Relaxed structures from a DFT study of one HF molecule in amorphous GeSe2

They can include metastable forms, forms that only their symmetry keeps from distorting, and reference structures, such as a clean host or a free molecule. Many lattices were held, and may come from another functional. Learned potentials proposed many of the starting structures, and made any amorphous part.

A cell of the film with one added HF (1 F, 34 Ge, 1 H and 68 Se atoms), relaxed in r2SCAN+rVV10:
104
Lattice="14.85 -0.4396 0.6758 -0.4417 14.331 0.0771 0.707 0.0677 14.2996" pbc="T T T"
Se 12.524 0.234 0.666
Se 2.865 3.946 0.864
Se 13.336 6.063 0.932
Se 6.663 3.282 0.961
Se 0.213 9.761 0.995
Ge 4.43 2.107 1.394
Ge 12.909 8.324 1.528
Se 10.197 3.278 1.634
Se 8.513 9.671 2.132
Ge 12.193 4.446 2.303
Se 2.971 12.984 2.354
Se 14.171 3.191 2.623
Se 6.325 6.893 2.614
Ge 13.215 1.045 2.811
Ge 8.793 7.225 2.803
Ge 6.248 4.586 2.922
Ge 5.202 11.892 2.891
Se 3.107 8.471 2.959
F 12.098 12.125 3.025
Se 9.946 -0.276 3.097
Ge 0.789 8.923 3.124
H 11.208 12.457 3.074
Se 11.749 8.806 3.543
Se 1.671 1.746 3.568
Se 14.969 -0.362 3.684
Se 6.302 -0.149 3.658
Se 4.018 4.213 3.752
Se 7.857 3.663 4.402
Se 11.267 5.003 4.428
Se 11.506 0.894 4.473
Se 14.759 6.408 4.561
Ge 12.491 6.968 4.829
Se 0.419 10.56 4.808
Ge 7.859 13.736 4.887
Se 3.28 7.899 5.23
Se 3.954 11.84 5.317
Se 8.278 7.506 5.538
Se 7.949 11.441 5.541
Ge 1.11 2.13 5.88
Ge 2.446 10.027 5.926
Ge 4.363 3.713 6.041
Ge 7.679 5.24 6.136
Se 9.014 0.811 6.615
Se 5.187 1.66 6.699
Se 13.629 2.266 6.712
Ge 5.921 11.39 6.723
Se 1.761 0.009 6.765
Se 2.118 4.059 6.827
Se 12.09 7.731 7.041
Se 5.572 5.443 7.193
Se 5.724 9.133 7.34
Ge 9.826 7.163 7.361
Se 9.413 4.845 7.705
Se 0.35 7.219 8.228
Se 2.115 10.711 8.16
Se 12.558 13.096 8.178
Se 5.509 13.115 8.263
Ge 7.938 0.02 8.595
Ge 13.19 1.045 8.705
Ge 5.099 2.685 8.996
Ge 1.544 0.372 9.076
Ge 0.327 9.442 9.143
Se 9.25 8.507 9.239
Se 3.88 7.101 9.583
Se 11.21 1.924 9.656
Ge 5.709 8.637 9.678
Se 12.912 9.83 9.746
Se 7.259 1.836 9.904
Se 3.748 0.466 10.049
Se 7.542 7.159 10.11
Se 8.75 12.916 10.127
Se 0.557 5.948 10.191
Ge 13.166 12.138 10.234
Se 14.854 1.624 10.325
Se 0.531 12.772 10.372
Se 5.808 10.755 10.645
Ge 10.692 0.072 11.102
Ge 2.192 7.4 11.185
Se 12.053 7.018 11.421
Se 0.994 9.409 11.414
Se 2.387 3.52 11.573
Se 9.135 4.256 11.893
Se 5.872 4.547 11.852
Se 11.934 12.997 12.063
Ge 3.227 1.417 12.223
Se 9.393 9.778 12.449
Ge 11.117 5.202 12.646
Se 12.888 3.591 12.807
Ge 3.858 4.777 12.995
Ge 5.463 10.662 12.998
Se 3.289 11.594 12.974
Se 9.855 0.863 13.205
Ge 11.14 8.352 13.164
Se 5.364 0.936 13.303
Se 2.837 6.909 13.378
Ge 7.574 5.406 13.466
Se 1.887 0.243 13.77
Se 6.007 8.623 14.083
Se 7.058 12.074 14.086
Ge 11.75 2.003 14.163
Se 12.676 9.829 14.196
Ge 8.053 9.876 14.429
Ge 3.498 13.463 14.387
Se 10.51 6.551 14.581

A cell of the film with one added HF (1 F, 34 Ge, 1 H and 68 Se atoms), relaxed in r2SCAN+rVV10:
104
Lattice="14.85 -0.4396 0.6758 -0.4417 14.331 0.0771 0.707 0.0677 14.2996" pbc="T T T"
Se 6.674 3.299 0.932
Se 2.861 4.03 0.855
Se 13.355 6.165 0.974
Se 0.155 9.851 1.022
Ge 4.409 2.163 1.343
Se 10.268 3.342 1.524
Ge 12.857 8.413 1.552
Se 8.469 9.698 2.172
Ge 12.187 4.564 2.309
Se 3.44 13.23 2.408
Ge 13.053 1.147 2.586
Se 6.249 6.87 2.634
Se 14.082 3.26 2.833
Ge 8.712 7.237 2.806
Ge 5.508 11.772 2.773
Ge 6.218 4.553 2.91
Se 3.052 8.466 2.934
Ge 0.76 9.003 3.142
Se 10.782 0.897 3.305
Se 1.451 1.597 3.526
Se 11.669 8.893 3.562
Se 14.573 -0.353 3.704
Se 3.981 4.119 3.701
Se 6.624 13.864 3.697
Se 10.546 12.944 4.132
Se 7.819 3.631 4.395
Se 11.151 5.116 4.385
Se 14.687 6.514 4.634
Ge 12.409 7.045 4.843
Se 0.502 10.704 4.775
Ge 8.403 13.229 5.116
Se 3.257 7.963 5.219
Se 4.187 11.801 5.272
Se 8.124 7.497 5.526
Ge 0.959 2.068 5.848
Ge 2.523 10.142 5.891
Ge 4.289 3.595 5.993
Ge 7.574 5.21 6.116
Se 8.157 11.076 6.056
Se 9.241 0.624 6.67
Se 5.179 1.569 6.652
Se 13.492 2.185 6.666
Se 2.034 3.997 6.721
Se 1.26 14.318 6.833
Ge 5.966 11.278 6.862
Se 5.433 5.397 7.101
Se 11.956 7.722 7.081
Ge 9.656 7.17 7.362
Se 5.494 9.054 7.462
Se 9.288 4.852 7.717
Se 0.454 7.338 8.13
Se 2.143 10.858 8.115
Se 12.494 13.107 8.214
Se 5.562 13.087 8.31
H 12.492 5.739 8.411
Ge 8.014 -0.025 8.595
Ge 13.128 1.062 8.718
Ge 5.102 2.615 8.942
F 12.382 5 8.994
Ge 1.504 0.378 9.07
Ge 0.382 9.547 9.081
Se 9.131 8.54 9.235
Se 11.173 1.914 9.732
Se 3.859 6.954 9.654
Se 12.948 9.854 9.68
Se 7.297 1.855 9.807
Ge 5.635 8.541 9.782
Se 3.705 0.433 10.067
Se 0.44 6.033 10.084
Se 7.521 7.14 10.215
Se 8.686 12.888 10.249
Se 14.832 1.651 10.299
Ge 13.132 12.146 10.251
Se 0.493 12.799 10.401
Se 5.615 10.696 10.687
Ge 10.678 0.041 11.137
Ge 2.109 7.391 11.146
Se 1.076 9.488 11.345
Se 11.99 7.154 11.374
Se 2.353 3.512 11.574
Se 5.844 4.575 11.845
Se 9.097 4.296 11.875
Se 11.92 12.965 12.1
Ge 3.24 1.432 12.237
Se 9.355 9.834 12.462
Se 12.871 3.765 12.649
Ge 11.066 5.312 12.555
Ge 3.813 4.809 12.971
Ge 5.427 10.653 13.055
Se 9.91 0.912 13.234
Se 5.427 1.007 13.21
Ge 11.111 8.424 13.165
Se 3.28 11.62 13.171
Se 2.743 6.919 13.346
Ge 7.539 5.43 13.464
Se 2.019 0.294 13.925
Ge 11.848 2.108 13.996
Se 6.003 8.618 14.122
Se 7.055 12.076 14.116
Se 12.643 9.904 14.206
Ge 8.047 9.876 14.448
Ge 3.678 13.547 14.454
Se 13.645 0.652 14.564
Se 10.506 6.599 14.559

A cell of the film with one added HF (1 F, 34 Ge, 1 H and 68 Se atoms), relaxed in r2SCAN+rVV10:
104
Lattice="14.85 -0.4396 0.6758 -0.4417 14.331 0.0771 0.707 0.0677 14.2996" pbc="T T T"
Se 6.684 3.281 0.949
Se 2.865 3.992 0.853
Se 13.375 6.168 0.947
Se 0.174 9.861 1.005
F 9.222 12.498 1.06
Ge 4.425 2.136 1.342
Se 10.279 3.37 1.531
Ge 12.878 8.419 1.514
H 9.617 12.541 1.927
Se 8.482 9.62 2.19
Ge 12.205 4.594 2.309
Se 3.411 13.199 2.397
Ge 13.049 1.164 2.582
Se 6.215 6.847 2.632
Ge 5.506 11.78 2.746
Se 14.09 3.269 2.822
Ge 8.677 7.171 2.822
Ge 6.206 4.536 2.922
Se 3.056 8.47 2.937
Ge 0.763 9.016 3.13
Se 10.767 0.95 3.299
Se 1.45 1.584 3.532
Se 11.669 8.899 3.501
Se 14.55 -0.344 3.716
Se 3.974 4.09 3.716
Se 6.578 13.893 3.689
Se 10.484 12.947 4.012
Se 7.83 3.642 4.404
Se 11.18 5.14 4.393
Se 14.683 6.538 4.625
Ge 12.409 7.095 4.839
Se 0.5 10.716 4.765
Ge 8.355 13.241 5.085
Se 3.235 7.953 5.221
Se 4.165 11.794 5.27
Se 8.099 7.512 5.517
Ge 0.979 2.06 5.858
Ge 2.507 10.132 5.897
Ge 4.307 3.586 6.006
Se 8.139 11.075 5.997
Ge 7.589 5.225 6.124
Se 9.289 0.592 6.647
Se 5.189 1.554 6.653
Se 13.509 2.176 6.683
Se 2.052 3.982 6.746
Ge 5.957 11.275 6.836
Se 1.267 14.305 6.839
Se 11.935 7.857 7.03
Se 5.457 5.375 7.133
Ge 9.68 7.227 7.33
Se 5.478 9.063 7.464
Se 9.331 4.904 7.704
Se 2.116 10.838 8.123
Se 0.41 7.312 8.167
Se 12.51 13.081 8.227
Se 5.586 13.092 8.284
Ge 8.045 -0.036 8.579
Ge 13.146 1.034 8.722
Ge 5.121 2.594 8.944
Ge 1.516 0.355 9.078
Ge 0.365 9.524 9.106
Se 9.124 8.581 9.208
Se 11.18 1.898 9.699
Se 3.875 6.979 9.674
Se 12.933 9.846 9.724
Se 7.33 1.849 9.786
Ge 5.651 8.572 9.786
Se 3.718 0.411 10.072
Se 0.468 6.017 10.126
Se 7.534 7.162 10.191
Se 8.712 12.887 10.242
Se 14.837 1.621 10.315
Ge 13.132 12.14 10.28
Se 0.498 12.784 10.419
Se 5.665 10.724 10.696
Ge 10.681 0.051 11.15
Ge 2.131 7.396 11.176
Se 11.983 7.14 11.361
Se 1.066 9.477 11.37
Se 2.372 3.505 11.562
Se 9.1 4.314 11.885
Se 5.861 4.565 11.86
Se 11.915 12.972 12.122
Ge 3.245 1.421 12.234
Se 9.363 9.845 12.461
Ge 11.068 5.32 12.584
Se 12.873 3.767 12.662
Ge 3.826 4.794 12.976
Ge 5.458 10.675 13.066
Se 3.294 11.612 13.148
Se 5.429 0.993 13.214
Se 9.886 0.959 13.209
Ge 11.121 8.436 13.15
Se 2.766 6.906 13.37
Ge 7.542 5.426 13.484
Se 2.012 0.285 13.912
Ge 11.833 2.113 13.998
Se 6.029 8.637 14.124
Se 7.08 12.093 14.138
Se 12.665 9.915 14.169
Ge 3.666 13.533 14.443
Ge 8.076 9.893 14.462
Se 13.613 0.634 14.575
Se 10.517 6.625 14.565

A cell of the film with one added HF (1 F, 34 Ge, 1 H and 68 Se atoms), relaxed in r2SCAN+rVV10:
104
Lattice="14.85 -0.4396 0.6758 -0.4417 14.331 0.0771 0.707 0.0677 14.2996" pbc="T T T"
Se 12.548 0.22 0.664
Se 2.865 3.954 0.873
Se 13.354 6.047 0.904
Se 6.659 3.273 0.969
Se 0.214 9.763 0.969
Ge 4.421 2.105 1.402
Ge 12.917 8.306 1.496
Se 10.217 3.256 1.657
Se 8.515 9.661 2.123
Ge 12.201 4.456 2.293
Se 2.956 12.966 2.348
Se 6.317 6.886 2.61
Se 14.169 3.192 2.653
Ge 13.234 1.038 2.798
Ge 8.785 7.218 2.79
Ge 6.245 4.581 2.926
Ge 5.196 11.898 2.911
Se 0.145 0.094 3.021
Se 3.107 8.485 2.952
Se 9.829 -0.168 3.073
Ge 0.789 8.943 3.107
Se 11.747 8.821 3.494
Se 1.697 1.761 3.59
Se 6.249 -0.133 3.671
Se 4.017 4.211 3.763
Se 7.857 3.666 4.407
Se 11.264 5.035 4.407
Se 11.52 0.778 4.462
Se 14.755 6.426 4.534
Ge 12.492 7.001 4.806
Se 0.402 10.574 4.794
H 11.73 12.962 4.93
Ge 7.822 13.784 4.886
F 11.944 12.036 4.976
Se 3.26 7.904 5.224
Se 3.939 11.846 5.322
Se 8.277 7.519 5.523
Se 7.942 11.477 5.524
Ge 1.117 2.128 5.906
Ge 2.426 10.032 5.917
Ge 4.367 3.719 6.053
Ge 7.684 5.254 6.132
Se 9.01 0.822 6.631
Se 5.187 1.664 6.71
Se 13.631 2.234 6.723
Ge 5.923 11.399 6.712
Se 1.766 0.004 6.783
Se 2.12 4.065 6.841
Se 12.092 7.772 7.012
Se 5.581 5.451 7.197
Ge 9.835 7.184 7.34
Se 5.717 9.141 7.325
Se 9.431 4.864 7.69
Se 0.341 7.21 8.23
Se 2.099 10.708 8.155
Se 12.569 13.083 8.196
Se 5.505 13.116 8.258
Ge 7.931 0.019 8.604
Ge 13.195 1.029 8.729
Ge 5.095 2.684 9.008
Ge 1.542 0.362 9.095
Ge 0.32 9.433 9.144
Se 9.25 8.524 9.219
Se 3.891 7.096 9.577
Se 11.211 1.912 9.67
Ge 5.713 8.642 9.66
Se 12.905 9.817 9.766
Se 7.249 1.828 9.922
Se 3.749 0.463 10.057
Se 7.549 7.164 10.084
Se 8.744 12.91 10.131
Se 0.566 5.943 10.194
Se 14.857 1.617 10.347
Ge 13.164 12.124 10.254
Se 0.529 12.761 10.391
Se 5.804 10.754 10.638
Ge 10.687 0.059 11.111
Ge 2.203 7.398 11.179
Se 12.037 6.982 11.399
Se 1.004 9.404 11.41
Se 2.385 3.518 11.583
Se 9.126 4.229 11.901
Se 5.87 4.543 11.858
Se 11.922 12.978 12.079
Ge 3.23 1.417 12.23
Se 9.383 9.748 12.439
Ge 11.112 5.173 12.643
Se 12.886 3.563 12.814
Ge 3.858 4.777 13.002
Ge 5.465 10.656 12.993
Se 3.294 11.596 12.961
Ge 11.133 8.322 13.144
Se 9.853 0.844 13.22
Se 5.364 0.936 13.311
Se 2.841 6.911 13.375
Ge 7.574 5.394 13.471
Se 1.888 0.236 13.769
Se 6.001 8.615 14.076
Se 12.688 9.798 14.15
Se 7.063 12.061 14.081
Ge 11.748 1.98 14.174
Ge 8.051 9.86 14.426
Ge 3.5 13.456 14.385
Se 10.523 6.527 14.579

A cell of the film with one added HF (1 F, 34 Ge, 1 H and 68 Se atoms), relaxed in r2SCAN+rVV10:
104
Lattice="14.85 -0.4396 0.6758 -0.4417 14.331 0.0771 0.707 0.0677 14.2996" pbc="T T T"
Se 2.907 4.03 0.832
Se 6.718 3.304 0.914
Se 13.415 6.179 0.887
Se 0.225 9.881 0.936
Ge 4.458 2.163 1.323
Ge 12.929 8.436 1.442
Se 10.318 3.387 1.482
Se 8.515 9.713 2.116
Ge 12.239 4.613 2.26
Se 3.438 13.196 2.361
Ge 13.095 1.185 2.559
Se 6.285 6.889 2.594
Ge 5.54 11.788 2.734
Se 14.122 3.297 2.808
Ge 8.75 7.252 2.767
Ge 6.267 4.575 2.885
Se 3.106 8.475 2.879
Ge 0.814 9.036 3.061
Se 10.818 0.932 3.26
Se 11.72 8.946 3.424
Se 1.5 1.621 3.5
Se 14.609 -0.316 3.685
Se 4.035 4.142 3.689
Se 6.633 13.89 3.664
Se 10.563 12.965 4.046
Se 11.206 5.187 4.334
Se 7.881 3.663 4.364
Se 14.717 6.562 4.553
Se 0.552 10.736 4.698
Ge 12.448 7.137 4.76
Ge 8.432 13.255 5.058
Se 3.267 7.954 5.163
Se 4.213 11.804 5.236
Se 8.162 7.538 5.469
Ge 1.028 2.092 5.828
Ge 2.549 10.135 5.837
Ge 4.364 3.62 5.977
Se 8.198 11.097 5.993
Ge 7.656 5.249 6.085
Se 9.292 0.632 6.624
Se 5.241 1.585 6.625
Se 1.759 0.004 6.729
Se 13.562 2.215 6.654
Se 2.108 4.012 6.714
Ge 6.01 11.29 6.809
Se 11.979 7.932 6.948
Se 5.528 5.396 7.11
Ge 9.739 7.249 7.286
Se 5.525 9.066 7.4
Se 9.42 4.923 7.638
Se 0.403 7.28 8.135
Se 2.157 10.799 8.078
Se 12.549 13.126 8.178
Se 5.615 13.098 8.26
Ge 8.07 -0.02 8.552
H 13.002 5.741 8.637
Ge 13.186 1.081 8.696
Ge 5.169 2.626 8.916
F 12.467 5.017 8.927
Ge 1.562 0.378 9.046
Ge 0.37 9.527 9.055
Se 9.153 8.601 9.158
Se 3.881 6.972 9.588
Se 11.217 1.928 9.686
Ge 5.68 8.543 9.716
Se 12.953 9.873 9.671
Se 7.357 1.853 9.778
Se 3.763 0.44 10.04
Se 0.498 6 10.107
Se 7.581 7.157 10.135
Ge 13.183 12.171 10.218
Se 8.75 12.899 10.207
Se 14.886 1.644 10.289
Se 0.55 12.787 10.359
Se 5.66 10.695 10.632
Ge 10.728 0.063 11.104
Ge 2.167 7.4 11.12
Se 11.978 7.157 11.287
Se 1.078 9.469 11.316
Se 2.397 3.519 11.55
Se 5.889 4.587 11.817
Se 9.129 4.29 11.857
Se 11.981 13 12.068
Ge 3.285 1.437 12.205
Se 9.397 9.865 12.411
Ge 11.094 5.327 12.516
Se 12.901 3.78 12.594
Ge 3.862 4.811 12.947
Ge 5.472 10.664 13.001
Ge 11.161 8.45 13.088
Se 3.328 11.64 13.084
Se 9.959 0.921 13.206
Se 5.466 1.016 13.194
Se 2.811 6.934 13.315
Ge 7.579 5.433 13.441
Se 2.051 0.292 13.877
Ge 11.891 2.135 13.962
Se 6.045 8.631 14.072
Se 12.721 9.926 14.09
Se 7.091 12.092 14.07
Ge 8.088 9.892 14.397
Ge 3.707 13.543 14.407
Se 13.694 0.69 14.536
Se 10.559 6.64 14.503

A cell of the film with one added HF (1 F, 34 Ge, 1 H and 68 Se atoms), relaxed in r2SCAN+rVV10:
104
Lattice="14.85 -0.4396 0.6758 -0.4417 14.331 0.0771 0.707 0.0677 14.2996" pbc="T T T"
Se 0.153 9.849 0.782
Se 2.856 3.945 0.893
Se 13.407 6.092 0.927
Se 6.682 3.269 0.976
Ge 4.437 2.105 1.37
Ge 12.868 8.362 1.37
Se 10.263 3.313 1.545
Se 8.489 9.655 2.104
Ge 12.195 4.542 2.284
Se 3.444 13.196 2.41
Ge 13.055 1.112 2.635
Se 6.224 6.846 2.603
Se 14.077 3.232 2.841
Ge 8.689 7.202 2.77
Se 3.092 8.447 2.777
Ge 5.518 11.765 2.812
Ge 6.206 4.536 2.94
Ge 0.827 9.123 2.911
Se 11.656 8.946 3.332
Se 10.796 0.885 3.388
Se 1.463 1.592 3.575
Se 6.632 13.867 3.701
Se 14.592 -0.366 3.756
Se 3.978 4.114 3.756
Se 10.544 12.922 4.173
Se 7.829 3.638 4.418
Se 11.186 5.181 4.354
Se 0.663 10.952 4.392
Se 14.669 6.663 4.489
Ge 12.353 7.185 4.73
Se 3.202 7.991 5.081
Ge 8.385 13.205 5.134
Se 4.181 11.815 5.284
Se 8.065 7.517 5.461
H 0.07 8.018 5.636
Ge 2.456 10.168 5.757
Ge 0.991 2.045 5.906
Ge 4.315 3.595 6.043
Se 8.123 11.038 6.04
Ge 7.594 5.233 6.123
F 0.077 8.602 6.422
Se 9.236 0.571 6.71
Se 5.194 1.556 6.68
Se 13.512 2.119 6.735
Se 2.055 3.979 6.784
Se 11.889 7.985 6.915
Ge 5.937 11.227 6.872
Se 1.295 14.293 6.877
Se 5.482 5.368 7.18
Ge 9.661 7.283 7.262
Se 5.428 8.996 7.425
Se 9.382 4.954 7.66
Se 2.075 10.681 8.031
Se 12.532 13.002 8.231
Se 5.548 13.044 8.321
Se 0.27 7.029 8.532
Ge 8.007 -0.091 8.628
Ge 13.148 0.952 8.763
Ge 5.115 2.575 8.979
Ge 1.524 0.326 9.118
Se 9.062 8.613 9.149
Ge 0.382 9.358 9.13
Se 11.166 1.797 9.733
Se 3.826 6.878 9.708
Ge 5.608 8.461 9.741
Se 12.96 9.73 9.771
Se 7.297 1.783 9.851
Se 3.717 0.42 10.117
Se 7.544 7.119 10.134
Ge 13.172 12.037 10.269
Se 8.684 12.804 10.266
Se 14.83 1.576 10.352
Se 0.533 12.717 10.403
Se 0.415 6.026 10.643
Se 5.567 10.62 10.638
Ge 10.685 -0.061 11.17
Se 11.827 6.988 11.228
Ge 2.212 7.424 11.321
Se 1.239 9.555 11.341
Se 2.333 3.521 11.618
Se 9.043 4.149 11.943
Se 5.834 4.52 11.888
Se 11.958 12.892 12.111
Ge 3.251 1.443 12.283
Se 9.338 9.792 12.39
Ge 11.01 5.197 12.562
Se 12.824 3.659 12.665
Ge 3.821 4.787 13.029
Ge 11.073 8.331 13.031
Ge 5.443 10.618 13.01
Se 3.317 11.63 13.13
Se 5.449 1.005 13.243
Se 9.905 0.79 13.272
Ge 7.527 5.37 13.495
Se 2.908 6.955 13.499
Se 2.037 0.258 13.944
Ge 11.818 2.019 14.042
Se 12.682 9.793 13.966
Se 6.02 8.574 14.064
Se 7.069 12.037 14.068
Ge 8.051 9.84 14.394
Se 10.523 6.565 14.521
Ge 3.706 13.527 14.457
Se 13.624 0.579 14.625

A cell of the film (34 Ge and 68 Se atoms), relaxed in r2SCAN+rVV10:
102
Lattice="14.85 -0.4396 0.6758 -0.4417 14.331 0.0771 0.707 0.0677 14.2996" pbc="T T T"
Se 12.557 0.226 0.68
Se 2.872 3.961 0.874
Se 13.351 6.042 0.908
Se 6.66 3.276 0.966
Se 0.211 9.768 0.971
Ge 4.422 2.106 1.398
Ge 12.919 8.301 1.488
Se 10.213 3.253 1.66
Se 8.494 9.671 2.131
Ge 12.2 4.449 2.301
Se 2.957 12.965 2.346
Se 6.312 6.888 2.609
Se 14.171 3.193 2.652
Ge 13.214 1.046 2.827
Ge 8.778 7.226 2.788
Ge 6.245 4.581 2.923
Se 3.114 8.483 2.947
Ge 5.21 11.919 2.899
Se 0.152 0.103 3.013
Se 9.875 -0.209 3.084
Ge 0.795 8.936 3.103
Se 11.735 8.809 3.483
Se 1.7 1.765 3.592
Se 6.249 -0.116 3.669
Se 4.017 4.208 3.762
Se 7.861 3.671 4.403
Se 11.264 5.035 4.417
Se 11.522 0.792 4.481
Se 14.754 6.424 4.536
Ge 12.492 7 4.809
Se 0.419 10.565 4.793
Ge 7.83 13.799 4.874
Se 3.268 7.899 5.217
Se 3.943 11.845 5.32
Se 8.275 7.524 5.523
Se 7.931 11.488 5.511
Ge 1.119 2.13 5.907
Ge 2.442 10.027 5.921
Ge 4.37 3.716 6.052
Ge 7.683 5.257 6.129
Se 9.01 0.833 6.628
Se 5.188 1.662 6.711
Se 13.636 2.247 6.726
Ge 5.921 11.401 6.713
Se 1.763 0.004 6.78
Se 2.126 4.063 6.846
Se 12.086 7.785 7.01
Se 5.58 5.451 7.194
Ge 9.83 7.188 7.341
Se 5.724 9.141 7.325
Se 9.428 4.869 7.691
Se 0.336 7.21 8.226
Se 2.097 10.707 8.154
Se 12.562 13.089 8.198
Se 5.51 13.115 8.265
Ge 7.936 0.023 8.598
Ge 13.195 1.037 8.725
Ge 5.098 2.684 9.008
Ge 1.543 0.358 9.093
Ge 0.316 9.431 9.143
Se 9.247 8.523 9.225
Se 3.886 7.095 9.569
Se 11.212 1.916 9.67
Ge 5.71 8.638 9.66
Se 12.902 9.818 9.766
Se 7.249 1.827 9.922
Se 3.75 0.463 10.053
Se 7.545 7.16 10.084
Se 8.749 12.914 10.127
Se 0.562 5.939 10.187
Ge 13.164 12.124 10.253
Se 14.855 1.609 10.35
Se 0.532 12.754 10.384
Se 5.798 10.751 10.637
Ge 10.69 0.062 11.111
Ge 2.199 7.392 11.173
Se 12.031 6.977 11.405
Se 1.001 9.4 11.408
Se 2.384 3.516 11.583
Se 9.124 4.222 11.902
Se 5.87 4.543 11.854
Se 11.927 12.981 12.078
Ge 3.231 1.414 12.226
Se 9.381 9.745 12.445
Ge 11.111 5.162 12.645
Se 12.887 3.557 12.82
Ge 3.858 4.775 13
Ge 5.458 10.657 12.992
Se 3.289 11.599 12.962
Se 9.858 0.838 13.224
Ge 11.123 8.309 13.153
Se 5.365 0.934 13.307
Se 2.838 6.909 13.368
Ge 7.573 5.395 13.468
Se 1.887 0.241 13.767
Se 5.995 8.616 14.076
Se 12.681 9.791 14.148
Se 7.059 12.063 14.077
Ge 11.752 1.974 14.184
Ge 8.043 9.863 14.426
Ge 3.497 13.461 14.385
Se 10.521 6.511 14.587

A cell of the film with one added HF (1 F, 34 Ge, 1 H and 68 Se atoms), relaxed in r2SCAN+rVV10:
104
Lattice="14.4029 -0.4137 -0.1666 -0.4284 14.7986 0.2895 -0.1702 0.2859 14.8278" pbc="T T T"
Ge 5.543 6.884 0.276
Se 5.332 4.499 0.513
Se 8.909 5.449 0.532
Se 9.055 12.731 0.88
Se 0.732 12.756 0.933
Se 9.643 1.926 1.005
Se 5.581 11.437 1.078
Ge 6.842 13.419 1.304
Se 12.723 5.021 1.495
Ge 3.419 8.194 1.984
Se 13.615 8.846 2.198
Se 5.686 7.738 2.511
Se 0.678 1.417 2.608
Se 1.869 6.514 2.599
Ge 5.063 4.318 2.871
Se 7.402 -0.101 3.027
Ge 12.56 6.864 2.973
Se 11.641 -0.246 3.092
Se 2.574 10.097 3.056
Ge 4.451 11.53 3.141
Se 4.536 1.98 3.166
Se 3.397 13.629 3.266
Se 7.154 4.703 3.937
Se 10.442 7.241 4.028
Ge 2.304 2.042 4.145
Ge 3.282 5.459 4.134
Ge 13.826 -0.165 4.296
Se -0.225 12.686 4.36
Se 13.814 6.369 4.945
Se 5.999 11.023 4.868
Ge 10.424 0.025 5.054
Ge 1.893 13.315 5.119
Ge 6.696 13.259 5.191
Se 9.333 2.183 5.285
Se 11.349 3.491 5.254
Se 1.853 4.035 5.325
Ge 6.348 1.763 5.352
Se 4.348 6.831 5.736
Ge 11.925 7.452 5.901
Se 2.29 0.596 6.013
Ge 6.101 5.198 6.026
Se 12.148 9.818 5.993
Se 8.873 12.842 6.018
Se 1.629 9.982 6.73
Se 5.3 14.416 6.707
Se 12.185 0.367 6.789
Se 2.84 11.975 6.878
Se 5.332 3.206 7.042
Se 7.911 6.289 7.1
Ge 11.729 4.165 7.532
Ge 13.94 10.191 7.541
Se 13.948 3.455 7.974
Se 11.435 6.493 8.003
Se 1.688 6.791 8.219
Se 5.129 8.986 8.156
Se -0.131 12.917 8.243
Se 10.529 11.466 8.583
Ge 12.102 13.19 8.605
Ge 10.797 0.979 8.761
Ge 6.747 7.352 8.859
Se 8.651 0.028 8.96
Se 10.24 3.242 9.132
Se 6.72 11.482 9.145
Ge 3.648 7.577 9.365
Se 13.338 9.154 9.586
Ge 8.737 12.57 9.741
Se 2.309 0.274 10.026
Se 5.239 5.922 10.012
Ge 0.592 7.905 10.037
Se 8.616 8.199 10.064
Se 12.36 -0.141 10.18
Se 2.43 4.071 10.291
Ge 0.086 4.405 10.412
Se 5.868 0.331 10.805
Ge 7.434 10.065 10.932
Se 2.548 8.756 11.089
Se 13.706 5.989 11.204
Ge 1.802 2.103 11.475
Se 13.98 2.33 11.87
Se 8.989 11.61 11.936
Ge 3.354 14.6 12.121
Se 9.48 0.488 12.337
Se 5.725 9.416 12.42
Se -0.5 13.425 12.352
Se 7.202 3.459 12.514
Ge 7.173 1.065 12.643
Se 3.324 12.324 12.828
Se 10.998 4.337 12.924
H 7.289 12.493 12.875
F 6.491 12.866 13.276
Se 3.03 1.434 13.387
Se 7.076 7.696 13.52
Se 11.349 8.054 13.586
Se 0.467 9.854 13.581
Ge 1.087 12.181 13.605
Ge 8.985 3.727 14.056
Se 3.362 8.276 14.445
Ge 12.967 13.07 14.38
Ge 10.135 0.288 14.603
Ge 11.035 5.974 14.64
Se 11.402 11.325 14.649
Se 12.518 0.398 14.655
Se 6.092 0.744 14.716
Ge 12.878 9.469 14.75
